Computed values

We ran r2SCAN meta-GGA on CrV3S6 (space group P6_322) and found that its D(EF) is 0.077 per eV per atom.
When Mg2Co12As7 (space group P-6) is calculated with r2SCAN meta-GGA, the D(EF) is 0.24 per eV per atom.
We ran r2SCAN meta-GGA on V2Pd3Pt4 (space group C2/m) and found that its D(EF) is 0.85 per eV per atom.
When CaPtInGa (space group Cmc21) is calculated with r2SCAN meta-GGA, the D(EF) is 0.40 per eV per atom.
We ran r2SCAN meta-GGA on Ce4CNH2 (space group P2/m) and found that its D(EF) is 0.98 per eV per atom.
When Sr2ZnPtO6 (space group P2_1/c) is calculated with r2SCAN meta-GGA, the D(EF) is 0.38 per eV per atom.
When Sc2Mg2Ir4B (space group I4/mmm) is calculated with r2SCAN meta-GGA, the D(EF) is 0.24 per eV per atom.
We ran r2SCAN meta-GGA on Rh5Zn (space group Cmmm) and found that its D(EF) is 1.23 per eV per atom.